rev-vdW-DF2 gives TiCpCl3 adsorbed on Si/Ti-terminated C54-TiSi2(131) (axes a < b < c) (remark: some starts fell apart, so it may be short-lived) a smallest bond length between Ti of the adsorbate and Si of the surface of 2.52 Å, a shortest Ti-Ti bond length at the adsorbate/surface interface of 3.27 Å, a smallest bond length between Cl of the adsorbate and Ti of the surface of 2.37 Å, a longest Ti–C bond in the adsorbed species of 2.45 Å, a length of the longest C-C bond within the adsorbed species of 1.42 Å and a longest Ti–Cl bond in the adsorbed species of 2.63 Å.